InKP2S7 [C2], V_S^0 (site 2 of 4), relative to the pure elements, supercell of 33 atoms by LDA (remark: doubtful: it includes the strain energy of another functional's geometry) → formation energy 1.33 eV
half-Heusler CoTaSb, Ta_i^0, relative to the pure elements, supercell of 24 atoms by r2SCAN (remark: doubtful: it includes the strain energy of another functional's geometry) → formation energy 1.59 eV
Bi4CdCaO12 [Pm], V_O^0 (site 6 of 8), relative to the pure elements, supercell of 36 atoms by WC (remark: doubtful: it includes the strain energy of another functional's geometry) → formation energy 0.88 eV
TiNi3-type ThPd3 [P63/mmc], neutral Pd vacancy (site 1 of 2), 32-atom cell, Pd-rich by r2SCAN → formation energy 1.88 eV
ordered LiTa0.5Nb0.5O3 [R-3], Ta_Nb^0, relative to the pure elements, supercell of 40 atoms by PET-OMat-S (machine-learned potential) → formation energy -1.25 eV
Ga2InAs3 [P1], Ga_i^0, relative to the pure elements, supercell of 24 atoms by rev-vdW-DF2 (remark: doubtful: it includes the strain energy of another functional's geometry) → formation energy 2.38 eV
HfCaAs2 [R-3m], O_i^0, 28-atom supercell under -0.5% (0001) biaxial strain ({111} of the parent cubic lattice), pure-element chemical potentials by PBEsol → formation energy -2.04 eV
Be3HgCdSe5 [Imm2], V_Se^0 (site 5 of 5), relative to the pure elements, supercell of 50 atoms by r2SCAN (remark: doubtful: it includes the strain energy of another functional's geometry) → formation energy 1.54 eV
gamma-lithium metaborate, H_i^0, relative to the pure elements, supercell of 32 atoms by PBEsol+D3 (remark: doubtful: it includes the strain energy of another functional's geometry) → formation energy 3.54 eV
Ag2ReCl6 [R-3], V_Ag^0, relative to the pure elements, supercell of 36 atoms by r2SCAN+rVV10 (remark: not the ground state; doubtful: it includes the strain energy of another functional's geometry) → formation energy 0.95 eV
Ca2NI [R-3m], V_I^0, relative to the pure elements, supercell of 28 atoms by PET-OMat-S (machine-learned potential) → formation energy 2.71 eV
aluminum monoxycarbide [P-6m2], V_O^0, relative to the pure elements, supercell of 32 atoms by WC (remark: doubtful: it includes the strain energy of another functional's geometry) → formation energy 5.54 eV
cubic indium phosphide [F-43m], V_In^0, P-rich limit, 32-atom supercell by PET-OMat-S (machine-learned potential) → formation energy 3.69 eV
ordered Ge0.125Si0.875 [P1], V_Si^0 (site 3 of 7), Ge-rich limit, 32-atom supercell by PET-OMAD-S (machine-learned potential) → formation energy 2.93 eV
ordered Hf0.75Zr0.25O2 [Amm2], V_O^0 (site 3 of 6), relative to the pure elements, supercell of 24 atoms by r2SCAN → formation energy 6.54 eV
InAlGaN3 [P3m1], V_Ga^0, relative to the pure elements, supercell of 24 atoms by optB88-vdW (remark: doubtful: it includes the strain energy of another functional's geometry) → formation energy 4.70 eV
A15 trichromium silicide, Si_Cr^0, Si-rich limit, 32-atom supercell by TPSS (remark: doubtful: it includes the strain energy of another functional's geometry) → formation energy 0.33 eV
Y3C2I [P-3m1], V_I^0, relative to the pure elements, supercell of 24 atoms by PBEsol (remark: doubtful: it includes the strain energy of another functional's geometry) → formation energy 3.16 eV
Au5Sb [R32], N_i^0, Au-rich limit, 24-atom supercell by r2SCAN+D4 (remark: doubtful: it includes the strain energy of another functional's geometry) → formation energy 3.01 eV
rocksalt hafnium nitride, O_i^0, N-rich limit, 32-atom supercell by PBEsol (remark: doubtful: it includes the strain energy of another functional's geometry) → formation energy -0.69 eV
Ti2BaAs2O [P4/mmm], As_Ti^0, relative to the pure elements, supercell of 24 atoms by SevenNet-0 (machine-learned potential) → formation energy 3.21 eV
KZnAs [P63/mmc], neutral As-on-Zn antisite, 24-atom cell, from the pure elements by PBE+D3 (remark: doubtful: it includes the strain energy of another functional's geometry) → formation energy 1.36 eV
ZnMg5O6 [Cm], V_O^0 (site 5 of 6), relative to the pure elements, supercell of 36 atoms by PBEsol → formation energy 5.76 eV
ordered Hf0.5Zr0.5O2 [P21], Zr_Hf^0, relative to the pure elements, supercell of 24 atoms by PET-OMat-S (machine-learned potential) → formation energy 0.32 eV